First-principles data

DFT (PBE) predicts that La2CoIn5Ga5 (I-4m2) (under biaxial strain of +1% in the (100) plane) has a lattice parameter c of 30.32 Å, a ρ of 6.671 g/cc, a ⟨d_NN⟩ of 2.784 Å, a minimum first-shell coordination distance d_min of In of 2.812 Å, a longest In–X distance (X = first-shell neighbor) of 3.217 Å and a strain along the (100) plane normal of -0.719 %.
DFT (PBE) predicts that FeSi2 (P4/mmm) (-0.75% uniaxial strain along [100]) has a lattice parameter c of 5.160 Å, a ρ of 4.930 g/cc, a ⟨d_NN⟩ of 2.353 Å, a minimum first-shell coordination distance d_min of Fe of 2.375 Å, a longest Fe–X distance (X = first-shell neighbor) of 2.375 Å and a mean lateral strain ε_lat of 0.136 %. Experiment gives unstrained FeSi2 (tetragonal, P4/mmm) a density of 4.75 g/cm³. Experiment gives unstrained FeSi2 (α, P4/mmm) a = 2.696, c = 5.154 Å.
r²SCAN+D3(BJ) gives Ga6Al2TeSe7 (P3m1) (under biaxial strain of +1% in the (10-10) plane) a lattice parameter c of 32.80 Å, a ρ of 4.655 g/cc, a ⟨d_NN⟩ of 2.463 Å, a minimum first-shell coordination distance d_min of Al of 2.450 Å, a longest Al–X distance (X = first-shell neighbor) of 2.485 Å and a strain along the (10-10) plane normal of -0.343 %.
DFT (PBEsol) predicts that Ga2Al2B3As7 (I-4m2) (under uniaxial strain of +2.4% in the [100] direction) has a lattice parameter c of 37.73 Å, a ρ of 4.720 g/cc, a ⟨d_NN⟩ of 2.256 Å, a minimum first-shell coordination distance d_min of Ga of 2.395 Å, a longest Ga–X distance (X = first-shell neighbor) of 2.409 Å and a mean lateral strain ε_lat of -0.476 %.